Simulation summary

crystal & case & theory & remark & result \\
\hline
amorphous oxide with a metal composition of In:Ga:Zn = 3:2:1 & O atom (bonded to 4 In at 2.14 to 2.33 Å), melt-quench model no. 7, without defects & HSE06 on r2SCAN geometries & such values missed their lab check; a learned potential made the glass & NQCC C_Q for ¹⁷O 2.18 MHz \\
amorphous In-Ga-Zn oxide (In:Ga:Zn = 2:3:1) & O atom (bonded to 2 In and 1 Ga; 2.55 Å from the defect) at interstitial H (charge -1; as H on metal; nearest metals Ga at 1.9 Å, Ga at 2.0 Å, In at 2.0 Å, Zn at 2.6 Å and In at 3.3 Å) & r2SCAN meta-GGA & such values missed their lab check; a learned potential made the glass; usually not the lowest form at this charge & NQCC C_Q for ¹⁷O 3.85 MHz; asymmetry parameter of the nuclear quadrupole interaction 0.69 \\
amorphous oxide with a metal composition of In:Ga:Zn = 5:1:3 & O atom (bonded to 2 In, 1 Ga and 1 Zn; 3.16 Å from the defect) at an O vacancy holding two H (charge 0; as two H on metals; the missing O was bonded to 2 In, 1 Ga and 1 Zn; nearest metals Zn at 2.1 Å, Ga at 2.1 Å, In at 2.2 Å, In at 2.3 Å and In at 3.4 Å) & r2SCAN meta-GGA & such values missed their lab check; a learned potential made the glass & NQCC C_Q for ¹⁷O 3.57 MHz; asymmetry parameter of the nuclear quadrupole interaction 0.67 \\
amorphous gallium zinc oxide with an atomic Ga:Zn ratio of 1:5 & O atom (bonded to 4 Zn; 3.96 Å from the defect) at interstitial H (charge -1; as H on metal; nearest metals Zn at 1.7 Å, Zn at 1.8 Å, Zn at 2.8 Å, Zn at 3.3 Å and Zn at 3.4 Å) & LAK on r2SCAN geometries & such values missed their lab check; a learned potential made the glass; usually not the lowest form at this charge & NQCC C_Q for ¹⁷O -2.38 MHz \\
amorphous oxide with a metal composition of In:Ga:Zn = 2:1:3 & O atom (bonded to 4 Zn at 1.88 to 1.99 Å), melt-quench model no. 6, without defects & r2SCAN meta-GGA & such values missed their lab check; a learned potential made the glass & NQCC C_Q for ¹⁷O 1.55 MHz; asymmetry parameter of the nuclear quadrupole interaction 0.81 \\
amorphous oxide with a metal composition of In:Ga:Zn = 10:1:1 & O atom (bonded to 3 In and 1 Zn; 3.49 Å from the defect) at an O vacancy (charge +2; the missing O was bonded to 4 In; nearest metals In at 2.3 Å, In at 2.5 Å, In at 2.5 Å, In at 3.1 Å and In at 3.6 Å) & HSE06 on r2SCAN geometries & such values missed their lab check; a learned potential made the glass & NQCC C_Q for ¹⁷O -1.84 MHz \\
amorphous indium zinc oxide with an atomic In:Zn ratio of 1:1 & O atom (bonded to 4 In; 2.83 Å from the defect) at an O vacancy (charge +2; the missing O was bonded to 2 In and 2 Zn; nearest metals Zn at 2.1 Å, In at 2.3 Å, Zn at 2.5 Å, In at 3.0 Å and In at 3.6 Å) & HSE06 on r2SCAN geometries & such values missed their lab check; a learned potential made the glass; includes a lasting rearrangement of the glass & NQCC C_Q for ¹⁷O -1.43 MHz \\
amorphous oxide with a metal composition of In:Ga:Zn = 1:3:6 & O atom (bonded to 2 Ga and 1 Zn; 2.66 Å from the defect) at interstitial H (charge -1; as a hydroxyl; nearest metals Ga at 2.5 Å, Zn at 2.7 Å, Ga at 2.8 Å, Zn at 2.9 Å and In at 2.9 Å) & LAK on r2SCAN geometries & such values missed their lab check; a learned potential made the glass; metals trap two of the electrons, and in HSE06 such forms are almost never as stable as charge +1; includes a lasting rearrangement of the glass & NQCC C_Q for ¹⁷O 6.12 MHz \\
amorphous indium zinc oxide with an atomic In:Zn ratio of 1:3 & O atom (bonded to 4 Zn at 1.86 to 2.04 Å), melt-quench model no. 7, without defects & HSE06 on r2SCAN geometries & such values missed their lab check; a learned potential made the glass & NQCC C_Q for ¹⁷O 1.70 MHz \\
amorphous oxide with a metal composition of In:Ga:Zn = 1:3:2 & O atom (neighbours Ga at 1.88 Å (which has 4 O), Zn at 1.97 Å (4 O), In at 2.22 Å (6 O), Ga at 2.26 Å (5 O); 3.1 Å from the defect) at an O vacancy holding two H (charge 0; as two H on metals; the missing O was bonded to 2 Ga and 2 Zn; nearest metals Zn at 1.9 Å, Ga at 2.0 Å, Ga at 2.1 Å, Zn at 2.4 Å and Zn at 3.4 Å) & r2SCAN meta-GGA & such values missed their lab check; a learned potential made the glass & NQCC C_Q for ¹⁷O -3.32 MHz; asymmetry parameter of the nuclear quadrupole interaction 0.68 \\
amorphous oxide with a metal composition of In:Ga:Zn = 2:1:1 & O atom (bonded to 3 In; 2.89 Å from the defect) at an O vacancy holding one H (charge -1; as H on metal; the missing O was bonded to 1 In, 1 Ga and 1 Zn; nearest metals Ga at 1.5 Å, In at 1.8 Å, Zn at 2.1 Å, In at 3.6 Å and In at 3.6 Å) & HSE06 on r2SCAN geometries & such values missed their lab check; a learned potential made the glass; it may ionize in a larger cell; metals trap two of the electrons, and in HSE06 such forms are almost never as stable as charge +1 & NQCC C_Q for ¹⁷O 4.89 MHz \\
amorphous gallium zinc oxide with an atomic Ga:Zn ratio of 1:1 & O atom (bonded to 2 Ga and 1 Zn; 3.30 Å from the defect) at interstitial H (charge +1; as a hydroxyl; nearest metals Zn at 2.3 Å, Ga at 2.3 Å, Zn at 2.4 Å, Ga at 2.6 Å and Ga at 2.6 Å) & LAK on r2SCAN geometries & such values missed their lab check; a learned potential made the glass & NQCC C_Q for ¹⁷O 3.58 MHz \\
amorphous oxide with a metal composition of In:Ga:Zn = 4:1:1 & O atom (bonded to 4 In; 3.93 Å from the defect) at an O vacancy holding two H (charge 0; as two H on metals; the missing O was bonded to 3 In and 1 Zn; nearest metals In at 2.2 Å, Zn at 2.2 Å, In at 2.3 Å, In at 2.5 Å and Ga at 3.2 Å) & LAK on r2SCAN geometries & such values missed their lab check; a learned potential made the glass & NQCC C_Q for ¹⁷O 2.11 MHz \\
amorphous In-Zn oxide (In:Zn = 1:2) & O atom (bonded to 2 In and 2 Zn; 3.58 Å from the defect) at interstitial H (charge -1; as a hydroxyl; nearest metals Zn at 2.7 Å, In at 2.7 Å, Zn at 2.8 Å, Zn at 3.1 Å and Zn at 3.1 Å) & r2SCAN meta-GGA & such values missed their lab check; a learned potential made the glass; it may ionize in a larger cell; metals trap two of the electrons, and in HSE06 such forms are almost never as stable as charge +1; includes a lasting rearrangement of the glass & NQCC C_Q for ¹⁷O 3.37 MHz; asymmetry parameter of the nuclear quadrupole interaction 0.63 \\
amorphous indium zinc oxide with an atomic In:Zn ratio of 2:1 & O atom (bonded to 3 In; 3.03 Å from the defect) at an O vacancy holding one H (charge +1; as H on metal; the missing O was bonded to 3 In and 1 Zn; nearest metals In at 2.1 Å, Zn at 2.4 Å, In at 2.6 Å, In at 2.7 Å and In at 3.0 Å) & HSE06 on r2SCAN geometries & such values missed their lab check; a learned potential made the glass; includes a lasting rearrangement of the glass & NQCC C_Q for ¹⁷O 5.79 MHz \\
amorphous indium gallium oxide with an atomic In:Ga ratio of 1:5 & O atom (bonded to 3 Ga at 1.83 to 1.95 Å) (the 2nd highest in coupling of 3 such), melt-quench model no. 7, without defects & r2SCAN meta-GGA & such values missed their lab check; a learned potential made the glass & NQCC C_Q for ¹⁷O 5.62 MHz; asymmetry parameter of the nuclear quadrupole interaction 0.53 \\
amorphous indium gallium oxide with an atomic In:Ga ratio of 2:1 & O atom (bonded to 3 In and 1 Ga; 3.73 Å from the defect) at an O vacancy holding one H (charge +1; as H on metal; the missing O was bonded to 2 In and 1 Ga; nearest metals Ga at 1.9 Å, In at 2.1 Å, In at 2.4 Å, Ga at 3.0 Å and In at 3.1 Å) & r2SCAN meta-GGA & such values missed their lab check; a learned potential made the glass & NQCC C_Q for ¹⁷O 1.93 MHz; asymmetry parameter of the nuclear quadrupole interaction 0.38 \\
amorphous indium gallium oxide with an atomic In:Ga ratio of 3:1 & O atom (bonded to 3 In; 3.38 Å from the defect) at an O vacancy (charge 0; the missing O was bonded to 3 In and 1 Ga; nearest metals In at 1.8 Å, In at 2.0 Å, Ga at 2.1 Å, In at 2.7 Å and Ga at 3.7 Å) & r2SCAN meta-GGA & such values missed their lab check; a learned potential made the glass; it may ionize in a larger cell & NQCC C_Q for ¹⁷O 4.49 MHz; asymmetry parameter of the nuclear quadrupole interaction 0.43 \\
amorphous In-Ga-Zn oxide (In:Ga:Zn = 1:1:4) & O atom (bonded to 4 Zn at 1.93 to 2.01 Å), defect-free, quenched sample 5 & HSE06 on r2SCAN geometries & such values missed their lab check; a learned potential made the glass & NQCC C_Q for ¹⁷O 2.84 MHz \\
amorphous Ga-Zn oxide (Ga:Zn = 2:1) & O atom (bonded to 1 Ga and 2 Zn at 1.85 to 1.95 Å), defect-free, quenched sample 7 & HSE06 on r2SCAN geometries & such values missed their lab check; a learned potential made the glass; the sign means little, as η is near 1 & NQCC C_Q for ¹⁷O -5.38 MHz \\
amorphous phase of InGaZnO$_4$ (270 K/ps quench) & O atom (bonded to 1 In, 1 Ga and 1 Zn; 2.16 Å from the defect) at an O vacancy with one H 2.1 Å away (charge -1; as H on metal; the missing O was bonded to 1 Ga and 3 Zn; the metals nearest to the vacant site are Ga at 1.7 Å, Zn at 1.8 Å, Zn at 2.0 Å, Zn at 2.6 Å and Zn at 2.7 Å) & LAK on r2SCAN geometries & such values missed their lab check; a learned potential made the glass; it may ionize in a larger cell; metals trap two of the electrons, and in HSE06 such forms are almost never as stable as charge +1; includes a lasting rearrangement of the glass & NQCC C_Q for ¹⁷O 5.09 MHz \\
amorphous indium zinc oxide with an atomic In:Zn ratio of 1:5 & O atom (bonded to 4 Zn; 3.24 Å from the defect) at interstitial H (charge -1; as H on metal; nearest metals Zn at 1.7 Å, Zn at 1.8 Å, Zn at 2.2 Å, Zn at 2.7 Å and Zn at 2.7 Å) & r2SCAN meta-GGA & such values missed their lab check; a learned potential made the glass; usually not the lowest form at this charge & NQCC C_Q for ¹⁷O -1.70 MHz; asymmetry parameter of the nuclear quadrupole interaction 0.48 \\
amorphous indium gallium oxide with an atomic In:Ga ratio of 1:1 & O atom (bonded to 3 In; 3.33 Å from the defect) at an O vacancy (charge 0; the missing O was bonded to 3 In and 1 Ga; nearest metals In at 1.7 Å, Ga at 1.8 Å, In at 2.2 Å, In at 2.6 Å and Ga at 3.0 Å) & LAK on r2SCAN geometries & such values missed their lab check; a learned potential made the glass & NQCC C_Q for ¹⁷O 4.73 MHz \\
amorphous In-Ga-Zn oxide (In:Ga:Zn = 5:1:6) & O atom (bonded to 2 In, 1 Ga and 1 Zn; 3.16 Å from the defect) at an O vacancy with one H 2.5 Å away (charge -1; as H on metal; the missing O was bonded to 3 In; the metals nearest to the vacant site are In at 1.9 Å, In at 2.2 Å, In at 2.4 Å, In at 2.5 Å and Ga at 3.6 Å) & LAK on r2SCAN geometries & such values missed their lab check; a learned potential made the glass; it may ionize in a larger cell; metals trap two of the electrons, and in HSE06 such forms are almost never as stable as charge +1; includes a lasting rearrangement of the glass & NQCC C_Q for ¹⁷O -2.66 MHz \\
amorphous indium zinc oxide with an atomic In:Zn ratio of 5:1 & O atom (of a hydroxyl; neighbours In at 2.24 Å (which has 6 O), In at 2.30 Å (6 O), In at 2.32 Å (5 O); H at 0.973 Å; 0.97 Å from the defect) at interstitial H (charge -1; as a hydroxyl; nearest metals In at 2.6 Å, In at 3.0 Å, In at 3.0 Å, In at 3.3 Å and In at 3.3 Å) & HSE06 on r2SCAN geometries & such values missed their lab check; a learned potential made the glass; the structure isn't a minimum in HSE06; it may ionize in a larger cell; metals trap two of the electrons, and in HSE06 such forms are almost never as stable as charge +1; includes a lasting rearrangement of the glass & NQCC C_Q for ¹⁷O -6.81 MHz; asymmetry parameter of the nuclear quadrupole interaction 0.23 \\
amorphous oxide with a metal composition of In:Ga:Zn = 1:2:1 & O atom (bonded to 2 In and 2 Ga; 2.73 Å from the defect) at an O vacancy with two H 2.2 and 4.7 Å away (charge +2; as one H on metal and a hydroxyl; the missing O was bonded to 2 In, 1 Ga and 1 Zn; the metals nearest to the vacant site are Zn at 2.0 Å, Ga at 2.1 Å, In at 2.5 Å, In at 2.9 Å and Ga at 3.2 Å) & r2SCAN meta-GGA & such values missed their lab check; a learned potential made the glass & NQCC C_Q for ¹⁷O -2.51 MHz; asymmetry parameter of the nuclear quadrupole interaction 0.81 \\
amorphous In2O3 & O atom (bonded to 4 In; 2.79 Å from the defect) at an O vacancy with one H 2.5 Å away (charge -1; as H on metal; the missing O was bonded to 3 In; the metals nearest to the vacant site are In at 1.7 Å, In at 2.0 Å, In at 2.5 Å, In at 3.3 Å and In at 4.0 Å) & HSE06 on r2SCAN geometries & such values missed their lab check; a learned potential made the glass; it may ionize in a larger cell; metals trap two of the electrons, and in HSE06 such forms are almost never as stable as charge +1 & NQCC C_Q for ¹⁷O -2.11 MHz \\
amorphous indium gallium oxide with an atomic In:Ga ratio of 1:2 & O atom (bonded to 1 In and 2 Ga; 3.92 Å from the defect) at an O vacancy (charge +2; the missing O was bonded to 3 Ga; nearest metals Ga at 1.9 Å, Ga at 2.1 Å, Ga at 2.4 Å, Ga at 3.1 Å and In at 3.3 Å) & HSE06 on r2SCAN geometries & such values missed their lab check; a learned potential made the glass & NQCC C_Q for ¹⁷O 6.19 MHz \\
amorphous gallium zinc oxide with an atomic Ga:Zn ratio of 1:2 & O atom (bonded to 2 Ga and 1 Zn; 3.45 Å from the defect) at an O vacancy (charge +2; the missing O was bonded to 1 Ga and 2 Zn; nearest metals Ga at 1.9 Å, Zn at 2.6 Å, Zn at 3.0 Å, Ga at 3.0 Å and Zn at 3.6 Å) & r2SCAN meta-GGA & such values missed their lab check; a learned potential made the glass & NQCC C_Q for ¹⁷O 4.44 MHz; asymmetry parameter of the nuclear quadrupole interaction 0.46 \\
amorphous Ga2O3 & O atom (bonded to 3 Ga; 2.97 Å from the defect) at an O vacancy (charge +2; the missing O was bonded to 3 Ga; nearest metals Ga at 2.4 Å, Ga at 2.7 Å, Ga at 2.8 Å, Ga at 3.0 Å and Ga at 3.0 Å) & HSE06 on r2SCAN geometries & such values missed their lab check; a learned potential made the glass & NQCC C_Q for ¹⁷O 6.14 MHz \\